Compound & Space group & Case & Theory & Remark & Result \\
\hline
Mg2InSbO6 & R3 & - & optPBE-vdW & - & mean atomic volume 12 Å3/atom \\
TaRhCoPt & Pmmm & -0.5% uniaxial strain along [001] & SevenNet-0 (machine-learned potential) & - & mean atomic volume 14 Å3/atom \\
indium orthoarsenate (InAsO4) & P21/c & - & HSE06 hybrid DFT & - & calculated energy band gap 2.4 eV \\
TiZr2C2 & Immm & lattice fixed to that of HfZr2C2 & AM05 & - & density of states within about 0.2 eV of the Fermi energy 0.558 states/eV per atom \\
Sr3AsClBr2 & P4/mmm & - & DFT-LDA & - & elastic stiffness constant C33 94.97 GPa; elastic stiffness constant C44 13.51 GPa; Hill-averaged Poisson ratio 0.258; polycrystalline P-wave velocity 4.151 km s⁻¹; polycrystalline transverse sound velocity 2.372 km s⁻¹; Debye characteristic temperature from elastic data 248.0 K \\
chromium ditelluride (CrTe2) & C2/m & moments aligned ↑↑↓ & r2SCAN meta-GGA & doubtful & magnetic energy difference ΔE vs. the FM-start calculation 49.13 meV per Cr atom \\
VCoNiSi3 & R3m & uniaxial strain ∥ [1-100]: +2.25% & TASK & doubtful: the gap is so narrow that the bands may be crossed or inverted & calculated lowest direct band-gap energy E_dir 1.039 eV \\
MgAl2SnO6 & P-3m1 & - & r²SCAN+D3(BJ) & - & mean atomic volume 11 Å3/atom \\
K2ZnSnSe4 & I-42m & - & DFT-LDA & - & mean atomic volume 25 Å3/atom \\
Mn21B6As2 & Fm-3m & - & DFT (PBE) & - & mean atomic volume 10 Å3/atom \\
AuZn5 & P21/m & -1.5% equibiaxial strain in (010) & r2SCAN meta-GGA & - & mean atomic volume 15 Å3/atom \\
Fe8Pt & I4/mmm & spin-polarized, FM & DFT (PBEsol) & - & mean atomic volume 12 Å3/atom \\
VReS4 & Cm & pressurized to 4 GPa & r²SCAN+D3(BJ) & - & density of states within about 0.2 eV of the Fermi energy 0.355 states/eV per atom \\
CrIr2Ni9 & P4/mmm & lattice fixed to that of CrFe2Ni9 & PBEsol+DMFT & doubtful: a control may not isolate what it is meant to, or may not be quite as described & maximum dynamically screened moment of a d shell in the paramagnetic state 2.773 Bohr magnetons; largest equal-time local magnetic moment of any d shell 3.241 Bohr magnetons \\
YZnIn & C2/m & - & vdW-DF3-opt1 & doubtful: it includes the strain energy of another functional's geometry & ΔHf -0.5 eV atom⁻¹ \\
SiS2 & P21/c & - & r²SCANh+SOC & - & calculated energy band gap 4.1 eV \\
TlHF2 & R-3m & - & DFT-LDA & - & G_VRH 1.73 GPa; VRH Young's modulus 5.11 GPa; Hill-averaged Poisson ratio 0.476; polycrystalline P-wave velocity 2.576 km s⁻¹; polycrystalline transverse sound velocity 0.552 km s⁻¹ \\
HfMn2P2 & I4/mmm & - & LDA (VWN) & - & calculated energy band gap 0.0 eV \\
Y9In3O2 & P-3m1 & +3.6% shear, axes [11-20] and [1-100] & r2SCAN meta-GGA & - & density of states within about 0.4 eV of the Fermi energy 0.791 states/eV per atom; strain-induced change in total energy 3.980 meV per atom; shear component of the stress tensor 1.502 GPa \\
Mn4P3 & C2/m & at 12 GPa & PBEsol+DMFT & - & maximum dynamically screened moment of a d shell in the paramagnetic state 1.830 Bohr magnetons; largest equal-time local magnetic moment of any d shell 2.509 Bohr magnetons \\
HfZrTaS6 & - & 2D sheet & DFT (PBEsol) & doubtful & E_vac − EF 5.3 eV \\
Na2InBO4 & I-4 & - & HSE06 hybrid DFT & without LO-TO splitting & highest Γ-point phonon frequency 862 cm^-1 \\
lanthanum chromate(V) (LaCrO4) & C2/c & - & r2SCAN meta-GGA & - & volumetric mass density 5.261 g cm⁻³; average nearest-neighbour interatomic distance 1.847 Å; lattice parameter a 7.336 Å; lattice parameter b 11.96 Å; lattice parameter c 5.187 Å; angle between the a and c axes of the conventional cell 135.0 ° \\
Mg4HfZrFe2Rh8 & I4/mmm & - & DFT-LDA & - & magnetic moment 0.5 Bohr magnetons per atom \\
Ti3NbRu3Co & P4mm & - & DFT (PBEsol) & - & G_VRH 89.45 GPa; VRH Young's modulus 236.6 GPa; elastic stiffness constant C11 369.6 GPa; elastic stiffness constant C12 127.5 GPa; elastic stiffness constant C13 168.3 GPa; elastic stiffness constant C33 333.2 GPa \\
TaNbC2 & Cm & - & r2SCAN meta-GGA & - & lattice parameter a 10.50 Å; lattice parameter b 3.168 Å; lattice parameter c 8.931 Å; volumetric mass density 11.04 g cm⁻³; average nearest-neighbour interatomic distance 2.224 Å; angle between the a and c axes of the conventional cell 115.1 ° \\
Mg2AgAuO4 & Cmmm & - & r2SCAN meta-GGA & - & mean atomic volume 12 Å3/atom \\
hexachlorobenzene (perchlorobenzene) & - & (100) plane strained biaxially by +1%, remaining dimensions unchanged & DFT-LDA & doubtful & hole effective mass (harmonic mean over directions) 3.585 m₀ \\
VFe3 & I4/mmm & - & r2SCAN meta-GGA & doubtful & density of states within about 0.2 eV of the Fermi energy 0.447 states/eV per atom; average vF 4.408 10⁵ m/s; spin polarization near the Fermi level -40.44 %; largest local spin magnetic moment μ_spin 2.661 Bohr magnetons \\
BiO2 & I41/amd & - & DFT-LDA & - & bulk modulus K 116 GPa \\
V2SnPt2S10 & Cm & on the lattice of V2SnPt2Se10 & HSE06+D3(BJ) & - & largest local spin magnetic moment μ_spin 1.730 Bohr magnetons \\
HgZn3S3Te & R3m & -0.8% equibiaxial strain in (0001) & r2SCAN meta-GGA & - & mean atomic volume 23 Å3/atom \\